Computed values

Ge5S2Se4Te4 (P3m1, #156) by r2SCAN+D3(BJ) -> cell volume per atom 24.2 Å3/atom
CsPdC2N2Br (I4/mmm), at 4 GPa by HSE06 -> a 7.120 Å, c-axis lattice parameter 12.22 Å, mass per unit volume 3.981 g cm⁻³, nearest-neighbor distance averaged over all atoms 1.880 Å, d_min(C–first shell) 1.153 Å, longest C bond length in the first coordination shell 1.153 Å
IrRhNi2Al4 (R-3m, #166) by MS-PBEl -> cell volume per atom 12.8 Å3/atom
In5Ga2NSb6 (R3m, #160) by PET-OMat-S (machine-learned potential) (remark: without LO-TO splitting) -> highest phonon wavenumber at q = 0 (without LO–TO splitting) 539 cm⁻¹
CoPtPd2 (I-4m2, #119) by EAM (force field) -> cell volume per atom 13.8 Å3/atom
InPbIO6 (P312) by MACE-MPA-0 (machine-learned potential) -> lowest optical-branch frequency at the BZ center (negative for an imaginary mode) 67.80 cm⁻¹
Ir21B6Sn2 (Fm-3m, #225) by MACE-MPA-0 (machine-learned potential) -> bulk modulus B 315 GPa
GeSi2 (P-3m1), +2.4% biaxial strain in the (0001) plane by r2SCAN -> cell volume per atom 21.8 Å3/atom
TaNi3 (Pm-3m) by RPA@r2SCAN -> formation energy per atom -0.14 eV atom⁻¹
MgPtGa (P-62m, #189) by r2SCAN -> mass per unit volume 9.531 g cm⁻³, nearest-neighbor distance averaged over all atoms 2.631 Å, a 6.866 Å, c-axis lattice parameter 3.702 Å, smallest separation between any platinum atom and another atom 2.563 Å
SrVI4 (P2/m, #10) by rev-vdW-DF2 -> G_Hill 8.48 GPa, Hill-averaged Young's modulus 21.50 GPa, largest atomic spin magnetic moment 2.619 μ_B, Poisson's ratio νH in the Hill approximation 0.268
Cd4SnSiO8 (P2/m), at 3 GPa by PBEsol (remark: doubtful) -> reciprocal of the direction-averaged inverse hole effective mass 4.829 m₀
Ga3Al2N2P3 (Cm, #8) by SevenNet-0 (machine-learned potential) -> bulk modulus B 81 GPa
AlGeTaO6 (P42nm, #102), +2% uniaxial strain along [001] by r2SCAN -> reciprocal of the direction-averaged inverse hole effective mass 1.584 m₀, strain-induced change in total energy 5.068 meV per atom, longitudinal stress in uniaxial tension (+) or compression (−) 8.280 GPa
Cd3Zn2Se3Te2 (Cm, #8), -2.25% uniaxial strain along [100], other dimensions held by r2SCAN -> nearest-neighbor distance averaged over all atoms 2.552 Å, d_min(Se–first shell) 2.437 Å, longest Se bond length in the first coordination shell 2.666 Å
In4Te2SeS (R3m, #160), +0.75% biaxial strain in the (0001) plane by r2SCAN+D4 -> strain-induced change in total energy 0.798 meV per atom, average in-plane stress (tensile positive) 0.527 GPa